* gaseous GeF(OH)3⁺, doublet, cation of: fluorotrihydroxygermane: ωB97X-D3(BJ) lowest Hirshfeld spin population among the hydroxide ligands 0.00, highest sum of Hirshfeld atomic spin populations over one hydroxo ligand 0.51